Computed values

Task: estimate the transition-state theory on r2SCAN+rVV10 result for the reaction Ru(C6H6)(chd) → Ru(chd)* + C6H6* (Ru(C6H6)(chd) = (benzene)(1,3-cyclohexadiene)ruthenium) on bare Ru(0001) (1.01 nm² cell, gas at 10 Pa) (remark: this method missed its lab check on sticking probabilities; a higher saddle may lie on the way; crowded by its periodic images; the adsorbed molecule has a nearly broken bond; the product can fall back, so it assumes a further step that takes 1 s; the saddle covers only part of the step; with estimated vibrations).
Answer: log10 of the net rate per site in s⁻¹, ignoring competing reactions (150 °C) 2.4, log10 of the net rate per site in s⁻¹, ignoring competing reactions (250 °C) 2.9, log10 of the net rate per site in s⁻¹, ignoring competing reactions (350 °C) 2.6 and log10 of the net rate per site in s⁻¹, ignoring competing reactions (450 °C) 2.5

Task: estimate the GGA-PBEsol result for the band of the umbrella of SiH3 bonded to Ge (one mode per cell) at the reacting site after the step SiH4(g) → SiH3* + H* (at the two atoms of one dimer (bare Si and bare Ge)) on Si(001)-(2×1) slab with the remaining surface sites passivated by hydrogen (cell area 2.4 nm²) (remark: not checked against measurements; the product may have lower forms).
Answer: infrared intensity (per cell, field normal to the surface) 120 km/mol

Task: estimate the r²SCAN result for an O atom (bonded to 2 Ga and 1 Zn; 3.31 Å from the defect) at an O vacancy (charge 0; the missing O was bonded to 2 In and 1 Zn; nearest metals In at 1.6 Å, In at 1.7 Å, Zn at 2.2 Å, Ga at 3.2 Å and Zn at 3.3 Å) in amorphous InGaZnO4 of low density (5.24 g/cm³) (remark: such values missed their lab check; a learned potential made the glass).
Answer: quadrupole coupling C_Q of ¹⁷O 4.85 MHz and field-gradient asymmetry η 0.85

Q: What does ωB97M-V//PBE0-D3(BJ) give for the gas-phase reaction Mg(triaz)2 → Mg(triaz) + triaz (triaz: 1,3-diisopropyltriazenido) (remark: not checked against measurements)?
A: The bond dissociation enthalpy at 298 K is 436.8 kJ/mol, the Gibbs energy of reaction at 298 K and 1 bar is 374 kJ/mol, the Gibbs energy of reaction at 500 K and 1 bar is 328 kJ/mol and the Gibbs energy of reaction at 700 K and 1 bar is 283 kJ/mol.

Task: estimate the ωB97M-V//r2SCAN+rVV10 result for the reaction SiMe2(NMe2)2 → SiMe2(NMe2)* + NMe2* (SiMe2(NMe2)2 = bis(dimethylamino)dimethylsilane) on hydroxylated monoclinic ZrO2 (-111) surface with a bridging OH density of 4.5 nm⁻² (1.33 nm² supercell) (remark: r2SCAN+rVV10 missed its lab check on barriers; a lower path may exist; includes a rearrangement of the surface).
Answer: activation barrier (from the adsorbed state) 1.80 eV

Task: estimate the ωB97X-D3(BJ) result for gaseous Al(vinyl) (name: vinylaluminium).
Answer: Hirshfeld charge on the Al atom 0.23 e and Hirshfeld charge on the vinyl ligand -0.23 e

Q: What does optB88-vdW//rev-vdW-DF2 give for the reaction RhCl(CO)2* + O* → RhCl(CO)* + CO2* on Rh(211) (remark: this method puts whole depositions too far uphill)?
A: The reaction energy (each species adsorbed separately) is 0.21 eV.

Task: estimate the HSE result for a vacancy–tungsten defect pair (v_Zr–W_Hf) in ZrHfO4 (space group Pc) (atomically ordered alloy, global-minimum geometry for each charge state q) (remark: its two charges lie on unlike sites or axes; not checked against measurements).
Answer: transition level above valence band (-3/-4) 4.48 eV

Q: What does PBE0-D3(BJ)//ωB97X-D3(BJ) give for the gas-phase dissociative electron attachment e⁻ + In(MeCp)Me2 → InMe2⁻ + MeCp (remark: not checked against measurements)?
A: The thermochemical threshold energy at 0 K is 1.27 eV.

Task: estimate the RPBE//rev-vdW-DF2 result for Si2H6(ads) → 2 SiH3(ads) on Mo(110) with 10.7 preadsorbed O atoms per nm² (surface cell area 1.12 nm²) (remark: the layer rearranges into a higher form than its reference, and a lower one may exist; an adsorbed state may be short-lived; the layer has a lower arrangement that the search missed).
Answer: reverse activation barrier from the separately adsorbed products 2.19 eV

Q: What does r²SCAN give for an O atom (bonded to 2 Ga and 1 Zn; 3.07 Å from the defect) at an O vacancy holding one H (charge -1; as H on metal; the missing O was bonded to 2 In and 1 Ga; nearest metals Ga at 1.5 Å, In at 1.7 Å, In at 2.3 Å, Ga at 3.8 Å and In at 3.9 Å) in amorphous In-Ga-Zn oxide (In:Ga:Zn = 2:1:1) (remark: not checked against measurements; a learned potential made the glass; metals trap two of the electrons, and in HSE06 such forms are almost never as stable as charge +1; without the cell's charged background, about 0.2 eV higher per unit of positive charge; with the core hole its sign may differ)?
A: The initial-state O 1s binding-energy shift (relative to its element's mean in the defect-free film) is 0.17 eV and the initial-state O 1s binding-energy shift (relative to the same atom without the defect) is -0.18 eV.

Q: What does PBE0-D3(BJ)//ωB97X-D3(BJ) give for the gas-phase proton-transfer reaction SiCl(CH3)3 + N2H4 → Si(CH3)3(NHNH2) + HCl?
A: The reaction enthalpy at 298 K is 56.8 kJ/mol.

Task: estimate the harmonic transition-state theory on RPBE//rev-vdW-DF2 result for the reaction AlCpCl2* → AlCl2* + (Cp)* on Al/Sc-terminated Al3Sc(111) (remark: the surface itself rearranges; no saddle, as the path falls straight to the products).
Answer: log10 of the forward rate constant in s⁻¹ (200 °C) 12.6, log10 of the forward rate constant in s⁻¹ (300 °C) 12.5, log10 of the forward rate constant in s⁻¹ (400 °C) 12.4, log10 of the backward rate constant in s⁻¹ (300 °C, per site at unit coverages) 6.1 and log10 of the reaction probability per collision from the gas (300 °C) -0.2

Q: What does B3LYP-D4/C-PCM give for the splitting of the Si–O linkage of Si(NHSiH3)(OSiH3)(OH)-OSiH3 (a molecular model of silicon oxynitride) by HF acting with the H3O⁺ cation in aqueous media (associative reaction path, 1 M etchant as a preformed complex, 3 added explicit waters) (remark: this method missed its lab check)?
A: The Gibbs energy rise at 25 °C (between the two points that set ωB97M-V's barrier) is 36.5 kJ/mol.

Task: estimate the detailed balance with unit sticking on optB88-vdW//rev-vdW-DF2 result for SiCl3N(C(CH3)(NCH(CH3)2))(CH(CH3)2) adsorbed on the Si-terminated CoSi2(111) surface (remark: the same calculation in rev-vdW-DF2 missed its lab check on binding energies; a lower, chelated state may have been missed).
Answer: log10 of the desorption rate constant in s⁻¹ (200 °C) 12.0, log10 of the desorption rate constant in s⁻¹ (300 °C) 13.0 and log10 of the desorption rate constant in s⁻¹ (400 °C) 13.7

Task: estimate the r2SCAN+rVV10 result for a Cl atom (in Cl4H2NSi2; bonded to Si; Cl-Si 2.03 Å; one of 3 alike) of the adsorbed product of the step O-Si(SiCl3)Cl2* + NH3 → O-Si(SiCl3)Cl(NH2)* + HCl (earlier: Si2Cl6 binds at O-H and loses Cl as HCl; SiCl3 = trichlorosilyl) on α-cristobalite SiO2(101) slab with single (Q3) silanols at a coverage of 4.9 nm⁻² (adsorbate coverage of 0.61 per nm²) (remark: the product may have lower forms).
Answer: height above the adsorbate-free surface's top heavy atom 4.4 Å

Task: estimate the r²SCAN result for Re at the Mo(001)/TiN(001) coincidence interface (interfacial solute density of one atom per 0.79 nm², 8:9 surface cells in coincidence at 45°, TiN side strained by -0.7% and -0.7%) (remark: not checked against measurements; an idealized interface, with no sites tried inside the TiN).
Answer: segregation energy from a substitutional site in bulk Mo (negative if bound) (most stable site) -0.74 eV

Task: estimate the PBEsol at r2SCAN's lattice result for an oxygen–oxygen defect pair (O_i–O_C) in 4H-SiC (space group P63mc) (4H polytype, charge 0, C1 but nearly Cs symmetry, local vibrational mode: the highest of 3, an asymmetric Si-O-Si stretch).
Answer: harmonic wavenumber 1100 cm-1

Q: What does B2GP-PLYP-D3(BJ)//ωB97X-D3(BJ) give for gaseous RhF2Cl⁺ (quartet, cation of: chlorodifluororhodium) (remark: the doublet is spin-contaminated, so the true gap may differ much)?
A: The electronic energy of the doublet relative to the quartet is 0.38 eV.

Task: estimate the r2SCAN on r2SCAN+rVV10 geometries result for a surface Ni atom (bonded to 4 Si, and to Cl of the adsorbate; 0.1 Å above the adsorbate-free surface's top heavy atom) beside intact adsorbed Si2Cl6 on pristine (010) facet of Pnma NiSi (smallest lattice constant b) (adsorbate coverage of 0.89 per nm²) (remark: the thin slab distorts; the surface is metastable, as it has a lower form; at best metastable, as a reacted form is lower).
Answer: Bader charge of Ni (ground state) -0.41 e and Bader charge of Ni (with the core hole, counting its charge) -0.02 e

Q: What does rev-vdW-DF2//r2SCAN+rVV10 give for the etch step *TiF2 + HCl(g) → *TiF2-Cl + H (on 1 O) (HCl splitting its H-Cl bond) on fluorinated rutile TiO2(110), with 5.2 terminal F and 5.2 bridging F per nm² (at a site where one Ti atom starts bonded to O at 1.86, O at 1.90, O at 1.90, O at 2.02, F at 1.97, F at 1.97 Å, 1.15 nm² cell) (remark: not checked against measurements; a lower path may exist; a surface atom is also pulled from its site; sensitive to the slab's thickness; the surface is metastable, as it has a lower form)?
A: The activation barrier (from the adsorbed state) is 1.40 eV, the transition-state energy (relative to the separated reactants) is 1.23 eV, the reverse barrier is 0.45 eV and the overall barrier (largest rise from any state to a later one) is 1.40 eV.

Task: estimate the HSE result for v_O-mediated F_O diffusion in hexagonal GeO2 (path: the lowest for long-range travel, charge +1) (remark: not checked against measurements).
Answer: migration barrier 3.80 eV

Q: What does HSE06 on r2SCAN geometries give for interstitially incorporated Rh in amorphous SiO2 (averaged over cells with only the lowest-energy site of each counted) (remark: not checked against measurements; a learned potential made the glass; inside a band)?
A: The transition level above valence band (+3/+2) is -0.51 eV.

Task: estimate the r2SCAN-D4//ωB97X-D3(BJ) result for the oxidative addition reaction RhCl3 + H2 → RhH2Cl3 in the gas phase (remark: the same calculation in ωB97M-V missed its lab check on activation energies; a ground state's spin is unsure; one step's saddle wasn't found in DFT; a far lower saddle may exist).
Answer: transition-state enthalpy at 298 K (relative to the separated reactants, singlet path, step 2 of 2) -5.2 kJ/mol